Crystal; Space group; System; Functional; Remark; Result
Ga2AlN2P; P63mc, hexagonal; C_{P}, 1 in every 6 substituted; r2SCAN meta-GGA; -; average DOS within approximately ±0.4 eV of the Fermi level 0.056 states/eV per atom
Ba2Ag4Zn3Ga; P-4m2, tetragonal; V_{Ag}⁰ (site 2 of 3), 30-atom host supercell; GGA-PBEsol; -; average DOS within approximately ±0.4 eV of the Fermi level 0.538 states/eV per atom
W8NiIr11Co12; Cmm2; -; r2SCAN+rVV10; -; "average DOS within approximately ±0.4 eV of the Fermi level 0.543 states/eV per atom; spin polarization near E_F 8.44 %; highest spin moment of any atom 1.481 μ_B"
CdSnAsSb; R3m, rhombohedral; Li_{Cd}, 1 in every 7 substituted; DFT-LDA; -; average DOS within approximately ±0.4 eV of the Fermi level 0.219 states/eV per atom
Ge2Si5C5; P3m1, trigonal; Ga_{Si} (site 3 of 5), 1 in every 20 substituted; GGA-PBEsol; -; average DOS within approximately ±0.4 eV of the Fermi level 0.127 states/eV per atom
Cu5Se2O; P21/m, monoclinic; -; GGA-PBEsol; -; average DOS within approximately ±0.4 eV of the Fermi level 0.381 states/eV per atom
Ta4Al2CN; P-3m1; -; r2SCAN meta-GGA; -; average DOS within approximately ±0.4 eV of the Fermi level 0.285 states/eV per atom
MnFe9CoPt; P4mm, tetragonal; Ag_{Fe} (site 2 of 6), 1 in every 18 substituted; GGA-PBEsol; -; "average DOS within approximately ±0.4 eV of the Fermi level 1.049 states/eV per atom; spin polarization near E_F -7.07 %; highest spin moment of any atom 2.726 μ_B"
TiNb2WC2; Pm; -; rev-vdW-DF2; -; average DOS within approximately ±0.4 eV of the Fermi level 0.537 states/eV per atom
RuPd7Pt; Imm2, orthorhombic; -; vdW-DF2; doubtful; "average DOS within approximately ±0.4 eV of the Fermi level 1.479 states/eV per atom; highest spin moment of any atom 2.153 μ_B; alloy formation enthalpy from the I4/mmm parent compounds RuPt8 and RuPd8 -6.457 meV/atom"
TaW3Mo3N7; Cm, monoclinic; V_{Mo}⁰ (site 3 of 3), 42-atom host supercell; HISS; -; average DOS within approximately ±0.4 eV of the Fermi level 0.319 states/eV per atom
B2 RuAl; -; Sb_{Al}, doped with 12.5% antimony; optB88-vdW; doubtful; average DOS within approximately ±0.4 eV of the Fermi level 0.623 states/eV per atom
MgLa2Pd2; P4/mbm, tetragonal; O_{i}⁰, 30-atom host supercell; r2SCAN+D3(BJ)-ATM; -; average DOS within approximately ±0.4 eV of the Fermi level 0.638 states/eV per atom
MgNi2In; P4/mmm; Cu substituting for Mg, 1 in 8; GGA-PBEsol; -; average DOS within approximately ±0.4 eV of the Fermi level 0.540 states/eV per atom
ThSi2-type YSi2; -; Sb_{Si}, 1 in every 36 substituted; r2SCAN meta-GGA; -; average DOS within approximately ±0.4 eV of the Fermi level 0.388 states/eV per atom
IrPt3Sb8; R-3, rhombohedral; Bi_{Sb} (next to 3 Pt and 1 Sb), doped with 12.5% bismuth; GGA-PBEsol; doubtful; average DOS within approximately ±0.4 eV of the Fermi level 0.411 states/eV per atom
La2Pd2Pb; P4/mbm; Pt substituting for Pd, 1 in 12; HSE06 hybrid DFT; -; average DOS within approximately ±0.4 eV of the Fermi level 0.466 states/eV per atom
Zr2Rh3Si; R-3m, rhombohedral; Sn_{Si}, 1 in every 4 substituted; r2SCAN meta-GGA; -; average DOS within approximately ±0.4 eV of the Fermi level 0.618 states/eV per atom
MnFeSi2; P21, monoclinic; -; GGA-PBEsol; -; "average DOS within approximately ±0.4 eV of the Fermi level 0.841 states/eV per atom; spin polarization near E_F -15.21 %; highest spin moment of any atom 0.654 μ_B"
V6RuCo; Pm-3, cubic; Ni_{Co}, 1 in every 4 substituted; MS-PBEl; -; average DOS within approximately ±0.4 eV of the Fermi level 0.872 states/eV per atom
PtTe2; P-3m1, trigonal; Sb_{Te}, 1 in every 18 substituted; rSCAN; -; average DOS within approximately ±0.4 eV of the Fermi level 0.342 states/eV per atom
HfZrAsP; P63mc; Cl substituting for P, 1 in 8; GGA-PBEsol; -; average DOS within approximately ±0.4 eV of the Fermi level 0.306 states/eV per atom
1T-ZrTe2; -; Sr_{Zr}, 1 in every 9 substituted; LDA (VWN); doubtful; average DOS within approximately ±0.4 eV of the Fermi level 0.334 states/eV per atom
La8Ni6CO15; C2/m, monoclinic; -; r2SCAN meta-GGA; -; "average DOS within approximately ±0.4 eV of the Fermi level 0.113 states/eV per atom; spin polarization near E_F -5.67 %; highest spin moment of any atom 0.917 μ_B"